compound, system, functional, remark, "vacuum-aligned lowest unoccupied level of the product slab, free of gaseous products [eV]"
Si(110) surface with each topmost Si atom bonded to one H atom, "etch step (*Si)(*SiH)2SiH + HF(g) → (*Si)(*SiH)2SiF + H2(g) (HF replacing H), A_cell = 1.25 nm²", r2SCAN+rVV10, "its k-points omit Γ, so the gap may be too wide", -3.37
low-cristobalite SiO2(101) carrying 4.9 single silanol (≡Si–OH) sites per nm², "etch step (*O)SiF3 + H2O(g) → *OH + SiF3(OH)(g) (H2O breaking the last Si-O back bond), A_cell = 1.63 nm²", HSE06-D3(BJ)//r2SCAN+rVV10, -, -1.38
Ge(100)-(2×1):Cl with one Cl per dimer atom, "etch step (*Ge)2(*GeCl)GeCl + HF(g) → (*Ge)2(*GeCl)GeF + HCl(g) (HF replacing Cl), A_cell = 1.28 nm²", HSE06-D3(BJ)//r2SCAN+rVV10, "its k-points omit Γ, so the gap may be too wide", -5.07